Crystal	Space group	System	Functional	Electron affinity [eV]
PtSSn(010)	#29	terminated by S over Pt, from the bulk band edges	r²SCAN	5.12
C6H16Ag2Cl4N2(001)	#14	terminated by Cl over H, from the bulk band edges	HSE	2.76
BaCa2Se4Sr(10-1)	#10	terminated by Se over SrCa, from the bulk band edges	HSE	2.43
Ba2Zn2B6O13	P-1	(001) surface, ending in O over Zn, from the bulk band edges	HSE	1.80
Bi2W2O9	Pbcn	(010) surface, ending in 2 O over 4 O, from the bulk band edges	HSE	4.48
Bi2Se3	P21/m	(101) surface, ending in Bi2Se3 over Bi2Se3, from the bulk band edges	r2SCAN+rVV10	4.19
CuBC4N4	P-43m	(211) surface, ending in 2 N over 2 C (out of 3 C), CuBCN and 2 N, from the bulk band edges	HSE	3.62
Ca3TeO6	P21/c	(10-1) surface, ending in O over O, O and Ca, from the bulk band edges	HSE	1.98